DFT results

We ran LDA on monoclinic Si2GeN4 (P21/m, no. 11) (under uniaxial strain of -2% in the [100] direction) (remark: doubtful) and found that its conduction-band effective mass is 0.45 m_e.